| crystal | symmetry | case | method | remark | result |
|---|---|---|---|---|---|
| Y4Ir7Pb6 | Im-3m | - | OFR2 | - | DOS within ~0.4 eV of EF 0.408 states/eV per atom |
| SnGe4C7 | #156 | - | optB86b-vdW | - | DOS within ~0.4 eV of EF 0.173 states/eV per atom |
| Mg4Ta2Ni3Pd3 | #123 | at the lattice parameters of Mg4Ta2Pd3Pt3 | r²SCAN+rVV10 | - | DOS within ~0.4 eV of EF 0.565 states/eV per atom |
| NbCo2 | #194 | - | DFT (r2SCAN) | - | DOS within ~0.4 eV of EF 1.317 states/eV per atom; spin polarisation near the Fermi level -11.71 %; highest spin moment of any atom 1.498 μB |
| W7Co6 | #166 | +1.2% (10-10) biaxial strain | hybrid DFT (HSE06) | - | DOS within ~0.4 eV of EF 0.511 states/eV per atom |
| VSn2 | #70 | - | r²SCAN+rVV10 | - | DOS within ~0.4 eV of EF 0.640 states/eV per atom |
| Ni2MnFe | #47 | - | mBEEF | - | DOS within ~0.4 eV of EF 0.650 states/eV per atom; spin polarisation near the Fermi level -37.84 %; highest spin moment of any atom 3.551 μB |
| Pt3Ge | #74 | - | hybrid DFT (HSE06) | doubtful: the average over energy may be far from the value at the Fermi level itself, and can even change the other way | DOS within ~0.4 eV of EF 0.219 states/eV per atom |
| Mg3Y2Lu2Co2 | #10 | - | HISS | - | DOS within ~0.4 eV of EF 0.543 states/eV per atom |
| AlB2-type VB2 | P6/mmm | - | SOGGA11 | - | DOS within ~0.4 eV of EF 0.496 states/eV per atom |
| TiVNb2S8 | #164 | - | rVV10 | - | DOS within ~0.4 eV of EF 0.561 states/eV per atom; spin polarisation near the Fermi level 22.45 %; isotropic shear modulus μ (Hill approximation) 28.75 GPa; Hill-averaged Young's modulus 71.35 GPa; elastic modulus C11 140.7 GPa; elastic modulus C12 33.26 GPa |
| NbTi2Si3C6 | #156 | - | DFT (r2SCAN) | - | DOS within ~0.4 eV of EF 0.247 states/eV per atom |